Q: What does PBEsol give for Ca4Po3Te (Pm-3m) (+2.4% biaxial strain in the (001) plane)?
A: The energy relative to the unstrained cell is 10.20 meV/atom and the mean in-plane stress, positive in tension is 1.939 GPa.

Q: What does PBEsol give for SrBiAsO6 (P312) (+1.2% biaxial strain in the (0001) plane) (remark: without LO-TO splitting)?
A: The highest zone-center phonon frequency is 632 cm-1.

Q: What does r2SCAN+rVV10 give for Sr2Cr3As2O2 (I-4m2) (at 12 GPa)?
A: The net magnetic moment is 0.34 μB/atom.

Q: What does SCAN+rVV10 give for Ba4Cl3FAt4 (I-42m)?
A: The formation energy is -2.68 eV/atom.